Computed values

formula; symmetry; case; functional; remark; result
ordered In0.5Al1.5NAs; Cm, No. 8; -; DFT (r2SCAN); -; mean atomic volume 17.3 A^3/atom
ScZrGa; I4mm; on the lattice of ScZrAl; HSE12; without LO-TO splitting; highest phonon wavenumber at q = 0 (without LO–TO splitting) 236 cm^-1
Ge1 Mg1 O8 P2; C2/m, No. 12; +1% uniaxial strain along [001]; r2SCAN+D3(BJ); -; "elastic strain energy 0.397 meV atom⁻¹; uniaxial stress σ (positive in tension) 1.218 GPa"
In1 S2 Y1; R3m, No. 160; -; DFT (r2SCAN); -; harmonic mean of the directional hole effective masses 0.348 m0
Al2 C2 Hf3 Nb1; P3m1, No. 156; -; DFT (r2SCAN); -; electronic density of states near the Fermi level (within about 0.2 eV) 0.320 states/eV per atom
Ga3 Mg1 Pt1; I4mm, No. 107; -; PET-OMAD-S (machine-learned potential); -; B0 82 GPa
ordered Rb0.5K0.5MgSb; P4mm, No. 99; -; vdW-DF-cx; -; electron effective mass 0.14 m0
As2 Ba1 Ge1 O8; C2/m, No. 12; +0.5% biaxial strain in the (001) plane; DD-r2SCANH; -; computed minimum direct band gap 7.130 eV
AuPdCuSn; I-4m2; -; DFT-PBEsol; -; "softest optical mode frequency at q = 0 (negative if unstable) 60.08 cm^-1; 300 K lattice-scattering resistivity in the basal plane 18.65 μΩ cm; phonon resistivity ρph parallel to c at T = 300 K 15.27 μΩ cm; e-ph coupling constant 0.685; average distance an electron travels between collisions at 300 K 5.575 nm"
ordered Sn0.5Ge0.25Si0.25; P-4m2, No. 115; -; TASK; -; harmonic mean of the directional hole effective masses 0.093 m0
Ba1 Hf1 O8 P2; P-3m1, No. 164; -0.75% biaxial strain in the (0001) plane; MACE-MPA-0 (machine-learned potential); -; "elastic strain energy 1.149 meV atom⁻¹; average in-plane stress (tensile positive) -1.578 GPa"
C3 Si1; P31m, No. 157; -; HSEsol; -; computed Eg 2.63 eV
Bi1 K1 Li1 Rb1; P2_1/m, No. 11; -; DFT (r2SCAN); -; mean atomic volume 39.3 A^3/atom
Ca2 Ge2 Ni1 Pt1; P-4m2, No. 115; -; hybrid DFT (HSE06); -; electronic density of states near the Fermi level (within about 0.2 eV) 0.482 states/eV per atom
ordered Cs0.5Rb0.5Al0.5Ga0.5S2; C2, No. 5; -; DD-r2SCANH+SOC; -; computed Eg 5.51 eV
YGe3; Cmcm; +2% uniaxial strain along [010]; HSE03; without LO-TO splitting; highest phonon wavenumber at q = 0 (without LO–TO splitting) 247 cm^-1